Calculated properties

| Crystal | Space group | System | Theory | Result |
|---|---|---|---|---|
| CuSn5O6 | P4mm | - | rev-vdW-DF2 | lattice constant a 3.842 Å; lattice constant c 13.93 Å |
| hexagonal Tl3ClBr2 | P-6m2 | sulfur-on-bromine substitution (S(Br)), site fraction 1/8 | DFT-PBEsol | lattice constant a 4.354 Å; lattice constant c 11.89 Å; mean distance from the doped site to its 6 nearest neighbours 3.019 Å; change in volume per atom -3.834 % |